[r2SCAN+rVV10] LiInAlSbO6 (Pna21): net magnetization = 0.00 μ_B/atom
[HSEsol] Ca7ZnO8 (P4/mmm): net magnetization = 0.00 μ_B/atom
[r2SCAN+rVV10] TcB3O8 (P21): net magnetization = 0.00 μ_B/atom
[DFT-r2SCAN] La2TbAu2As4 (C2/m) (remark: 4f moments left out): net magnetization = 0.00 μ_B/atom